Calculated properties

| Crystal | Space group | System | Theory | Result |
|---|---|---|---|---|
| Mg$_{2}$Pt | Fm-3m | - | revPBE | calculated band gap 0.00 eV |
| Bi$_{2}$ClO$_{4}$Y | P4/mmm | +1.5% [001] uniaxial strain | PET-MAD-S 1.6 (machine-learned potential) | energy relative to the unstrained cell 0.888 meV/atom; uniaxial stress, positive in tension 1.118 GPa |